- Ba3SO6, freestanding sheet: GLLB-SC electron effective mass 0.61 m_0
- AgNb2LiO6 (R32, No. 155): PBEsol electron effective mass 0.59 m_0
- In2TeS (Cm, No. 8): PBEsol electron effective mass 0.30 m_0
- ScIn3O6 (R3, No. 146): revPBE electron effective mass 0.27 m_0